DFT results

Formula & Space group & System & Theory & Result & lab value \\
\hline
fluorite-type barium difluoride & - & +1.6% biaxial strain in the (110) plane & evGW@r2SCAN & theoretical band gap 10.9 eV & unstrained BaF2 (Fm-3m): band gap 10.6 eV \\
Cu₃YP₂ & P-3m1 & - & HSE06 & density of states within about 0.2 eV of the Fermi energy 0.028 states/eV per atom; Voigt–Reuss–Hill shear modulus 38.70 GPa; modulus of elasticity (Hill average) 104.3 GPa; elastic stiffness coefficient c11 221.9 GPa; elastic stiffness coefficient c12 82.44 GPa; elastic stiffness coefficient c13 64.97 GPa & - \\
Ta5Ag & P2/m & - & EAM (force field) & Γ-point frequency of the computational cell's topmost phonon branch 184.2 cm^-1 & - \\
Ga₂InSb₃ & Cmc2₁ & - & HSE06 & theoretical band gap 0.5 eV & - \\